r2SCAN+rVV10 predicts that KNaS3Sn in Cmcm, No. 63 has an atomic volume of 27 Å3/atom.